Simulation summary

crystal  space group  case  theory  remark  surface formation energy [J m-2]
Au2SnSb  R-3m  (11-20) surface plane, 8.1 Å slab  PET-OMAD-S (machine-learned potential)  -  0.5
YNiCu  Pmma  (110) surface plane, 9.4 Å slab  optPBE-vdW  doubtful: it includes the strain energy of another functional's geometry  1.4
RuRh4Pt4  I4/mmm  (100) surface, 4.1 Å film  PBEsol  -  2.7
VNi  P4/nmm  (101) surface plane, 10.3 Å slab  PET-OMat-S (machine-learned potential)  -  2.9
SrLaCu2As2  P-3m1  (11-20) surface plane, 8.3 Å slab  PBEsol  -  1.2
SrInP  P4/nmm  (110) surface, 9.1 Å film  PET-OMat-S (machine-learned potential)  -  0.3
SrZnBiH  P3m1  (11-20) surface plane, 9.0 Å slab  PBEsol  -  0.6
VIr2Al8  Immm  (001) surface plane, 11.1 Å slab  TM  doubtful: it includes the strain energy of another functional's geometry  2.4
WRh2  I4_1/amd  (001) surface plane, 5.7 Å slab  PET-MAD-S 1.6 (machine-learned potential)  -  3.7
Sc3Si  Pnma  (001) surface plane, 8.4 Å slab  PBEsol  -  1.5
Rb2MgCl2Br2  I4/mmm  (100) surface plane, 12.5 Å slab  r2SCAN  -  0.2
U2CrN3  Immm  (010) surface plane, 5.5 Å slab  MACE-MPA-0 (machine-learned potential)  -  1.9
Ti3Mo2  R-3m  (0001) surface plane, 4.6 Å slab  PBEsol  -  2.4
Pt2Cu  Cmcm  (100) surface plane, 7.5 Å slab  LDA  doubtful: it includes the strain energy of another functional's geometry  2.3
MgCd2S3  Immm  (001) surface, 11.3 Å film  r2SCAN  -  0.8
Rb4PtAs2  R-3m  (11-20) surface plane, 14.5 Å slab  r²SCAN+SOC  doubtful: it includes the strain energy of another functional's geometry  0.3
Nb4Au  C2/m  (001) surface plane, 16.2 Å slab  PBEsol  -  2.4
LaRuSn3  I4mm  (100) surface plane, 4.7 Å slab  HSE06  doubtful: it includes the strain energy of another functional's geometry  1.0
Ta3Mo4Cr  P4/mmm  (110) surface plane, 8.9 Å slab  HSE06  doubtful: it includes the strain energy of another functional's geometry  3.0
Ti2NbPd  P4/mmm  (110) surface plane, 6.7 Å slab  r2SCAN  -  2.1
V2HfMoO8  Cmm2  (100) surface plane, 9.8 Å slab  PET-OMat-S (machine-learned potential)  -  0.9
Y2RhSi2  P4/mbm  (100) surface plane, 13.0 Å slab  r2SCAN  -  1.6
V3Cu  Cmmm  (010) surface plane, 3.9 Å slab  r2SCAN  -  2.4
Al2PAs  R-3m  (11-20) surface, 3.6 Å film  PBEsol  -  0.6
V2CGe  R3m  (11-20) surface plane, 7.4 Å slab  PBEsol  -  2.7
SrMg2Ag2Sn2  R-3m  (10-10) surface, 6.8 Å film  r²SCAN+D3(BJ)  doubtful: it includes the strain energy of another functional's geometry  1.1
Pd2Ag7  P-31m  (0001) surface, 20.8 Å film  PBEsol  -  1.0
Ag5Al3  C2/m  (100) surface plane, 13.9 Å slab  TM  doubtful: it includes the strain energy of another functional's geometry  1.2
Ta3MoN4  P2/m  (110) surface plane, 5.0 Å slab  MACE-MPA-0 (machine-learned potential)  -  2.0
RbKAuAs  Ama2  (110) surface plane, 12.1 Å slab  LDA  doubtful: it includes the strain energy of another functional's geometry  0.6
YSO  Cmce  (110) surface plane, 10.2 Å slab  r2SCAN  -  1.2
ordered W0.5Mo0.5Ge0.5Si1.5  Cmcm  (010) surface plane, 11.9 Å slab  MACE-MPA-0 (machine-learned potential)  -  1.9